DFT results

Within LAK on r2SCAN geometries, a Zn atom (bonded to 3 O; to 4 O without the defect; 2.41 Å from the defect) at an O vacancy (charge 0; the missing O was bonded to 1 In and 3 Zn; nearest metals Zn at 1.7 Å, In at 2.4 Å, Zn at 2.4 Å, Zn at 2.7 Å and Zn at 3.0 Å) in amorphous ternary oxide containing indium and zinc in a mole ratio of 1 to 2 (remark: such values missed their lab check; a learned potential made the glass) is found to have a quadrupole coupling C_Q of ⁶⁷Zn of 46.5 MHz.

Within DFT-r2SCAN, a Zn atom (bonded to 4 O; to 5 O without the defect; 2.74 Å from the defect) at interstitial H (charge -1; as a hydroxyl; nearest metals Ga at 2.3 Å, Zn at 2.4 Å, Zn at 2.7 Å, In at 2.8 Å and Ga at 2.8 Å) in amorphous 1:3:2 indium-gallium-zinc oxide (remark: such values missed their lab check; a learned potential made the glass; metals trap two of the electrons, and in HSE06 such forms are almost never as stable as charge +1; includes a lasting rearrangement of the glass) is found to have a quadrupole coupling C_Q of ⁶⁷Zn of 19.2 MHz and a field-gradient asymmetry η of 0.85.